DFT results

crystal, space group, theory, result
Sc₅Ga₂Sb, I4/mcm, r2SCAN, magnitude of the Sc spin magnetic moment with spin-orbit coupling 0.24 Bohr magnetons; net spin magnetic moment including spin–orbit interaction 2.04 μB per formula unit
AgAlSi2O6, C2/c, r2SCAN, "dE_g/dP -36.6 meV/GPa; calculated volumetric deformation potential of the energy gap 1.45 eV; calculated direct band gap deformation potential ∂Eg,dir/∂ln V 1.64 eV; incompressibility K 39.6 GPa"
PdSn₄S₃, Pm, r2SCAN+rVV10, centre of gravity of the occupied S 3p states with respect to the Fermi energy -3.69 eV
Mg14NiMnO16, Pmmm, r2SCAN+U, ΔEf -2.86 eV per atom
Rb₂BiNpO₆, Fm-3m, r2SCAN, energy above the ground-state hull 31 meV/atom; E_coh 4.71 eV per atom; theoretical density 7.13 g/cm^3; E_form (SOC) -2.180 eV per atom
Ni3Pd2Pt3, C2/m, r2SCAN, Ni-3d N(EF) per eV per Ni atom 0.69; Pd-4d N(EF) per eV per Pd atom 0.63; Pt-5d N(EF) per eV per Pt atom 0.67
BaSrCa2Au4, R-3m, r2SCAN, distance between the nearest calcium and gold atoms 3.01 Å; distance between the nearest strontium and gold atoms 3.21 Å; distance between the nearest barium and gold atoms 3.50 Å
Ca₈Ag₂In, Cm, r2SCAN, elastic stiffness C46 1.9 GPa
Ba₃Bi₂O₆, I4/mmm, r2SCAN, O 2p electron count per atom (filled states) 5.1; occupied O 2p band center relative to the valence band maximum -3.88 eV
C₂₆H₃₈CuN₄O₈, P1, HSE06, highest Cu on-site moment magnitude within atom-centered spheres 0.74 Bohr magnetons
MnFe₃P₄, Pm, r2SCAN, "unscreened plasma frequency 1.68 eV; square root of the mean-square Fermi velocity 1.64 ×10⁵ m/s; ρ0λ product 33.1 ×10⁻¹⁶ Ω m²; smallest principal plasma frequency 1.25 eV; ωp,max 2.09 eV; ρ × λ (best axis) 18.2 ×10⁻¹⁶ Ω m²"
LiV₂(PO₄)₃, P2₁/c, r2SCAN+U, energy above the ground-state hull 7 meV/atom; theoretical density 3.14 g/cm^3